crystal	space group	case	method	remark	result
AuLi$_{4}$	R$\bar{3}$m	-	DFT (PBE)	-	lowest q = 0 optical phonon frequency ν$_{opt}$ (minus sign if imaginary) 53.26 cm^-1
BaSrZnO$_{3}$	Imm2	-	DFT (PBE)	doubtful	m$_{h}$* (harmonic average over directions) 1.570 m₀
Ga$_{4}$Al$_{3}$As$_{6}$P	I$\bar{4}$m2	-	MACE-MPA-0 (machine-learned potential)	-	lowest q = 0 optical phonon frequency ν$_{opt}$ (minus sign if imaginary) 47.91 cm^-1
Mg$_{2}$HfGeO$_{6}$	R3	(0001) biaxial strain, ε$_{∥}$ = +2.25%, ε$_{⊥}$ = 0	HSE06@PBE	-	theoretical energy band gap 5.0 eV
PdFe2	C2/c	-	MACE-MPA-0 (machine-learned potential)	-	lowest q = 0 optical phonon frequency ν$_{opt}$ (minus sign if imaginary) 93.46 cm^-1
Ag5In3Bi4	Pmm2	on the lattice of Ag5In3Sb4	DFT (PBE)	-	density of states within about 0.4 eV of the Fermi energy 0.394 states/eV per atom
Fe$_{4}$N	Pm$\bar{3}$m	-	DFT-LDA	-	Poisson's ratio (Voigt–Reuss–Hill average) 0.307; longitudinal acoustic velocity (polycrystalline average) 7.336 km s⁻¹; aggregate shear-wave velocity V$_{S}$ 3.869 km s⁻¹; elastic Debye temperature θ$_{D}$ 604.1 K
TiV$_{2}$NbSi$_{8}$	Pmm2	-	MACE-MPA-0 (machine-learned potential)	-	lowest q = 0 optical phonon frequency ν$_{opt}$ (minus sign if imaginary) 90.17 cm^-1
NiCu$_{2}$	Fm$\bar{3}$m	-	DFT-LDA	-	average volume per atom 13 Å3/atom
HfGeO$_{4}$	R$\bar{3}$m	lattice fixed to that of HfZrO$_{4}$	r2SCAN meta-GGA	-	mean distance to the closest neighbouring atom 2.160 Å; mean distance d$_{avg}$ of the 8 nearest atoms from the Ge site 2.163 Å
Ga$_{4}$P$_{3}$N	P$\bar{4}$3m	-	DFT-LDA	doubtful	density of states within about 0.2 eV of the Fermi energy 0.028 states/eV per atom
In$_{2}$GaAlO$_{6}$	R3	at 5 GPa	DFT (PBE)	-	average volume per atom 11 Å3/atom